According to r2SCAN+rVV10, a zero-bias junction of FE Hf0.5Zr0.5O2(001) (Pca2_1) with O-terminated RuO2(100) on both sides (8 cation planes thick, ordered alloy, rutile RuO2 strained to fit the film, abrupt single-domain model, polarization counted from cubic fluorite, with 1/2 H added for each outermost cation at its top interface, polarized toward the top interface, at the interface that the polarization points away from) (remark: not checked against measurements; an electrode reconstructed; the film reconstructed here) has a 2D density of Zr(film)···O(electrode) close contacts of 5.0 per nm², a minimum Zr(film)–O(electrode) interatomic distance d_min of 2.14 Å, a ⟨d⟩ of Zr(film)–O(electrode) contacts of 2.32 Å, a 2D density of Zr(film)···Ru(electrode) close contacts of 7.6 per nm², a minimum Zr(film)–Ru(electrode) interatomic distance d_min of 2.93 Å and a ⟨d⟩ of Zr(film)–Ru(electrode) contacts of 3.36 Å.

According to HISS, Au on Al's site in wurtzite AlN (P63mc) (net spin 3 μB at charge +1 and 2 μB at charge 0) (remark: such barriers missed their lab check, and real ones can be far lower) has a classical barrier to hole trapping by the defect in charge state 0, from configuration-coordinate curves of 0.40 eV and a Marcus barrier for hole capture in charge state 0 of 0.41 eV.

According to r2SCAN+rVV10, a C atom (in C2H6Ga; bonded to 3 H and Ga; one of 2 alike) of the adsorbed product of the step O-H* + GaMe3 → O-GaMe2* + CH4 on (OH + H)/Ge(100)-(2×1) (one pair per dimer, all OH on one side of the row) (coverage 0.78 per nm²) (remark: the product may have lower forms) has a length of the C–H bond of 1.09 Å, a length of the C–Ga bond of 1.95 Å and a height above the topmost non-hydrogen atom of the adsorbate-free surface of 2.0 Å.

At the r2SCAN ΔSCF level, the (S_O–S_O) defect complex in m-HfO2 (charge 0, on the O site with 3 Hf at 2.04 to 2.14 Å, atom: S with 6 Hf at 2.42 to 3.24 Å, 7 O at 2.64 to 2.92 Å and 1 S at 2.92 Å, part of the defect) (remark: such values missed their lab check, which had only other elements) shows a S 2p binding energy minus that of sulfur substituting for oxygen in charge state 0 of -0.10 eV, an initial-state S 2p binding-energy shift with respect to the S_O defect with charge 0 of 0.01 eV and a core-hole screening contribution to the S 2p binding-energy shift with respect to substitutional S_O with charge 0 of -0.11 eV.

According to TASK on r2SCAN geometries, Bi-substituted GaSb (F-43m, 3.12% Bi occupancy on the Sb site, 5.5×10²⁰ cm⁻³) (periodic array of neutral dopants, at the undoped r2SCAN+rVV10 lattice, no spin-orbit coupling) (remark: not checked against measurements) has a CB group velocity divided by that of the pristine host, corrected for supercell folding and taken at the level one electron per impurity atom would reach of 1.01, a spectral weight of the unfolded conduction band at the level corresponding to one electron per dopant of 99 %, a proportion of conduction-band wavefunction weight on Bi sites at E_F assuming one electron per dopant of 1.7 % and a CB weight on replaced host atom (undoped, at E_F for n = N_dopant) of 1.6 %.

At the PBEsol on HSE06 geometries level, Pt_Hf in HfZrO4 (Pc, No. 7) (polar orthorhombic phase, Hf and Zr in alternate (001) planes, charge +1, spin 1/2, about C1 symmetry, nucleus: O with 1 Pt at 1.92 Å, 1 Zr at 2.38 Å and 1 Hf at 2.43 Å, with the most spin) shows an isotropic hyperfine interaction with the oxygen-17 nucleus of -19.0 MHz, an A_dip(¹⁷O) (A∥ = A_iso + 2A_dip) of -65.8 MHz, an oxygen-17 quadrupole coupling constant (QCC) of 7.72 MHz and a spin density integrated over the atom's Voronoi cell of 0.434 electrons.

At the PBE0-D3(BJ)/SMD//B3LYP-D4 level, the aqueous cleavage of the Ge-Si bond of Ge(OH)F2-SiH3 (a cluster model of SiGe) by HF2⁻ (3 further explicit waters, etchant at 1 mol/L, associative path) (remark: this method missed its lab check; the change with temperature is unreliable; ωB97M-V's barriers for Ge and SiGe are far above those from measured etch rates) shows a common logarithm of the transition-state theory (TST) rate per bond per second in 1 molar etchant at 80 °C of -10.4.

At the HSE06 ΔSCF level, an O atom (bonded to 3 Hf at 2.00 to 2.21 Å; 1.8 Å from the defect's centre; 1.8 Å into the amorphous HfO2 from the interface) at an O vacancy (charge +2; 1.8 Å into the amorphous HfO2 from the interface) in a stack of amorphous HfO2 on amorphous InGaZnO4 (remark: atoms' shifts narrowly missed their lab check; one small model of the interface) shows a ΔBE (O 1s, same atom, with defect minus without) of 1.05 eV.

At the r2SCAN+rVV10 on r2SCAN geometries level, one impact of a neutral 25 eV Ar atom on Si(100)-(2×1):OH,H (one OH and one H per dimer, same-side OH ordering along the row) (incident along the normal, aimed at a point 0.1 Å from the highest Si atom, on a line that passes 0.97 Å from H 2.0 Å above the top and 0.73 Å from O 1.5 Å above the top, slab at 0 K) (remark: not checked against measurements; a longer run might end differently; one trajectory, not a mean) shows a net impact-induced energy change after slab relaxation, counting departed species at rest and taking the unimpacted slab plus free projectile as zero of 3.33 eV.

At the r²SCAN level, interstitial Ni in α-Al2O3 (R-3c) (net spin 1 μB at charge +3 and 2 μB at charge +2) (remark: such values missed their lab check) shows an effective mode energy in charge state +3, one-dimensional +3/+2 configuration coordinate of 64 meV, a relaxation energy in charge state +2, from the equilibrium geometry of charge state +3 of 1.36 eV, a Huang–Rhys factor in charge state +2, starting from the geometry of charge state +3 of 18, an effective mode energy in charge state +2, one-dimensional +3/+2 configuration coordinate of 67 meV and a FWHM at 0 K of the luminescence from electron capture by a centre of charge +3 of 0.79 eV.

At the r²SCAN level, Sb_Ga in CuAu-I ordered InGaAs2 (P-4m2, No. 115) (an ordered alloy, in its lowest form at each charge) (remark: not checked against measurements) shows an Ω_rel for q = +1 with E_F at the valence-band maximum of 20.7 Å^3, a charge-state +1 relaxation volume, Fermi level pinned to the conduction band edge of 36.1 Å^3, a dE_f/dε_∥ ((001) biaxial strain, tension positive, charge state +1, E_F = E_VBM) of -130 meV/% and a uniaxial-stress strain coefficient of the formation energy along [100], indexed in the tetragonal cell, tensile strain positive, q = +1, Fermi energy at the valence-band edge of -64 meV/%.

At the r²SCAN level, an O atom (bonded to 2 In, 1 Ga and 1 Zn; 2.67 Å from the defect) at an O vacancy (charge +2; the missing O was bonded to 2 In and 1 Zn; nearest metals In at 2.3 Å, Zn at 2.6 Å, Zn at 2.8 Å, In at 2.9 Å and Zn at 3.2 Å) in amorphous In-Ga-Zn-O (In:Ga:Zn = 2:1:2) (remark: such values missed their lab check; a learned potential made the glass) shows a ¹⁷O quadrupole coupling constant (C_Q) of -1.79 MHz and a η (EFG) of 0.68.

At the r2SCAN+rVV10 on rescaled r2SCAN geometries level, I trapped at a vacancy of Ir in IrSi (Pnma) (I next to 6 Si and 4 Ir, including the vacancy's formation, I taken from I2 gas, removed Ir referred to the pure element) (remark: not checked against measurements) shows an E_sol (no ZPE) of 5.47 eV and a dissolution energy with r2SCAN zero-point correction of 5.49 eV.

At the r2SCAN+rVV10 level, the reaction Hf-O + HBr → Hf-Br + H-O of one molecule with one Hf-O bond in amorphous phase of HfAl2O5 (at one 2.07 Å bond picked as typical, with the attacked Hf bonded to 7 O, and the leaving O to 1 Al and 2 Hf at angles of 109° and 114° to the bond, before the molecule comes) (remark: a learned potential made the glass) shows a net atomic charge on the attacked Hf (Bader) of 2.65 e and a Bader charge of the leaving oxygen of -1.41 e.

At the HSE level, the (V_C–S_C) defect complex in diamond (C) (in the lowest form on its migration path) (remark: the same calculation in r2SCAN missed its lab check) shows an Ω_rel at q = 0 of 1.0 Å^3.

At the r2SCAN + T-matrix and Boltzmann transport level, Sc_C in 4H-SiC (4H polytype, hexagonal (h) C site, charge +3, 2 unpaired electrons, Sc relaxed off the site, like an interstitial beside a vacancy, no free-carrier scattering, 1e20 defects/cm³) (remark: this method missed its lab check on dopants that give free carriers; the defect's scattering is probably a little low; leaves out scattering by the defect's spin or reorientation) shows a mean phonon relaxation rate due to defect scattering at 2 THz of 1.1 ns⁻¹, a mean phonon relaxation rate due to defect scattering at 3 THz of 9.0 ns⁻¹, a mean phonon relaxation rate due to defect scattering at 4 THz of 100 ns⁻¹, a mean phonon relaxation rate due to defect scattering at 6 THz of 150 ns⁻¹, a mean phonon relaxation rate due to defect scattering at 8 THz of 220 ns⁻¹ and a mean phonon relaxation rate due to defect scattering at 12 THz of 220 ns⁻¹.

According to rev-vdW-DF2, the TS geometry for migration of atomic fluorine into the Ti5Si3(0001) surface terminated by both Si and Ti (the most weakly bound atom of an adsorbed layer of 10.4 F atoms/nm² (5 per cell), with the others left on the surface, between its most stable site up to 2.15 Å deep and that 2.15 to 4.3 Å deep) has a height of the fluorine atom over the uppermost atoms of the pristine surface of -2.79 Å, a F–Ti nearest-neighbour distance of 2.00 Å, a distance between F and its nearest F neighbour in the adsorbed layer of 2.60 Å and a net Bader charge of F of -0.82 e.

At the DD-r2SCAN level, the (Ti_Si–Mg_Si) defect complex in β-Si3N4 (net spin 1 μB at charge -1 and 0 μB at charge -2) (remark: such values missed their lab check) shows a FWHM at 0 K of the luminescence from electron capture by a centre of charge -1 of 0.70 eV and an emission FWHM at 0 K for hole capture in charge state -2 of 0.61 eV.

According to rev-vdW-DF2, an ordered monolayer of the carboxylic acid C7H6O2 (R-COOH → RCOO* + H*, R = phenyl, H* on a surface anion) on uncoated rutile-phase TiO2(110) (3.49 molecules per nm², 2 per cell) (remark: this kind of calculation missed its lab check; sensitive to the slab's thickness) has a film thickness from the topmost atom of the uncoated substrate to the topmost atom of the monolayer, ignoring hydrogen of 5.4 Å.

At the r2SCAN with semicore states level, a Zn atom (bonded to 4 O at 1.92 to 2.01 Å) in amorphous In-Ga-Zn oxide (In:Ga:Zn = 1:3:2) (defect-free, quenched sample 8) (remark: such values missed their lab check; a learned potential made the glass) shows a nuclear quadrupole coupling constant C_Q of ⁶⁷Zn of 8.4 MHz.

According to RPBE//r2SCAN+rVV10, the InP(110) surface carrying 1.4 adsorbed nitrogen atoms per nm², with no adsorbates beforehand (1.47 nm² cell) (remark: a rebuilt layer, which a real surface needn't reach; r2SCAN+rVV10 missed its lab check on level shifts; this coverage is unstable against its neighbours, or a lower structure was missed) has an E_vac(modified) − E_vac(unmodified), each relative to the potential deep in the slab of 0.29 eV.

According to RPBE//rev-vdW-DF2, adsorbed CH2C(O)CHCCH on Al/Ru-terminated RuAl(110) (remark: the same calculation in rev-vdW-DF2 missed its lab check) has a reaction energy to form it from the gases CH4, H2O and H2 of 6.93 eV.

At the harmonic transition-state theory on optB88-vdW//rev-vdW-DF2 level, the reaction CH3OH* → CH3O* + H* on Ru(10-15) precovered with 2.2 tmm per nm² (1.35 nm² cell, tmm: trimethylenemethane) (remark: the same calculation in rev-vdW-DF2 missed its lab check on clean surfaces' barriers; the layer rearranges into a lower form than its reference; the layer has a lower arrangement that the search missed; counts from the reactant's rearranged layer; the top may be too high, as its layer is in a higher form than the reactant's; the search may have missed a lower arrangement of the layer) shows a log10 of the forward rate coefficient in s⁻¹ at 200 °C of 9.6, a log10 of the forward rate coefficient in s⁻¹ at 300 °C of 10.1, a log10 of the forward rate coefficient in s⁻¹ at 400 °C of 10.6 and a log10 of the backward rate constant in site⁻¹ s⁻¹ at 300 °C and unit coverages of 1.9.

According to PBEsol + Kubo-Greenwood, antisite mixing between the sublattices of CoAl (Pm-3m, No. 221) (long-range order parameter 0.75, where 1 is ordered and 0 random, begun with parallel moments, atoms at rest, averaged over directions, two spin channels in parallel) (remark: not checked against measurements; spin mixing could raise it; functionals differ widely on it; from only two cells) has a ρ_res of 128 μΩ-cm.

According to harmonic transition-state theory on r2SCAN+rVV10//rev-vdW-DF2, the reaction CH3CH(CH3)OH* → CH3CH(CH3)O* + H* on Ir(111) precovered with 7.8 CO per nm² (1.03 nm² cell) (remark: the same calculation in rev-vdW-DF2 missed its lab check on clean surfaces' barriers; the layer rearranges into a higher form than its reference, and a lower one may exist; may be too fast, as any rise to the separated fragments isn't counted) has a log10 of the forward rate coefficient in s⁻¹ at 200 °C of 5.5, a log10 of the forward rate coefficient in s⁻¹ at 300 °C of 6.7 and a log10 of the forward rate coefficient in s⁻¹ at 400 °C of 7.6.

At the r²SCAN level, O_i in C-type Y2O3 (net spin 1 μB at charge -1 and 0 μB at charge -2) (remark: one charge is never the lowest (negative U)) shows a generalized coordinate change ΔQ, charge states -1/-2 of 2.91 amu^½ Å and a maximum atomic displacement between charge states -1 and -2 of 0.16 Å.

At the r2SCAN+rVV10 level, parallel bilayer GaS sliding from the AbbA BccB to the AbbA CaaC configuration (at +4% biaxial strain, sites lettered from the bottom, anions in capitals) (remark: not checked against measurements) shows a lattice constant (fixed at the monolayer value under this strain) of 3.719 Å, a change in the electrostatic potential step (top vacuum minus bottom vacuum) of -8.9 mV, a switchable 2D polarization (half the absolute change in out-of-plane dipole moment per unit area) of 0.039 pC/m, an interlayer adhesion energy of 14.91 meV/Å², an interlayer slip barrier of 16.92 meV per unit cell and an areal sliding energy barrier of 1.412 meV/Å².

According to r2SCAN ΔSCF on r2SCAN+rVV10 geometries, a Si atom (bonded to 3 H and N, and to 2 O of the surface) of intact adsorbed trisilylamine on hydroxylated monoclinic ZrO2(-111) surface (4.5 bridging OH/nm²) (coverage 0.75 per nm²) (remark: not checked against measurements) has a shift in Si 2p3/2 binding energy from that of Si bonded to 3 H and N in SiH3(NSi2H6) vapor of -1.60 eV, a ΔE_i of the Si 2p3/2 level w.r.t. Si bonded to 3 H and N in gaseous SiH3(NSi2H6) of 0.09 eV and a screening contribution to the Si 2p3/2 CLS relative to gas-phase SiH3(NSi2H6) (Si bonded to 3 H and N) of -1.69 eV.

According to r2SCAN ΔSCF on r2SCAN+rVV10 geometries, an O atom (in C2H6O2Sb; bonded to H and Sb; accepting an H bond from O, donating an H bond to O) of the adsorbed product of the step O-Sb(OEt)2* + H2O → O-Sb(OH)(OEt)* + EtOH (earlier: Sb(OEt)3 binds at O-H and loses OEt as EtOH) on α-cristobalite SiO2(101) surface with 4.9 single silanol groups per nm² (coverage 0.61 per nm²) (remark: its lab check passed, but had no case like this; the product may have lower forms; less sure, as electrons probably drifted into a level that the hole pulls down) has an O 1s core ionization energy (relative to the vacuum level of the surface with no adsorbate, calibrated using one experimental peak) of 537.80 eV, an O 1s BE shift from the substrate signal of -0.17 eV and an O 1s core-level shift from the substrate line (final-state part only) of -0.32 eV.

At the RPBE//rev-vdW-DF2 level, the reaction Rh(CH2CHCHCH2)(Cp)* → Rh(cyclo[CCHCHCHCH])(CH2CHCHCH2)* + H* on Rh(100) (remark: it probably has a faster way to split) shows a transition-state energy relative to the gas-phase reactant of -0.73 eV.

At the HSE level, an Al atom (bonded to 4 O at 1.84 to 1.87 Å; 1.7 Å from the defect's centre; 2.7 Å into the amorphous Al2O3 from the interface) at an O vacancy (charge 0; 1.1 Å into the amorphous Al2O3 from the interface) in a stack of amorphous ZrO2 on an amorphous Al2O3 substrate (remark: one small model of the interface) shows an IAO atomic charge of aluminum in the electronic ground state of 1.01 e.

At the r²SCAN level, O interstitial (O_i) near the interface, m-HfO2(001) on a-SiO2 (5.4 Å into the amorphous SiO2 from interface 2, bonded to 2 Si at charge 0, bonded to 2 Si at charge -2) (remark: one site in one model; shallow levels aren't counted; the defect moves or rebonds away from this site) shows a stable charge state with the Fermi level at the VBM of monoclinic HfO2 of 0.00 e and a lowest-energy charge state with E_F at the CBM of monoclinic HfO2 of -2 e.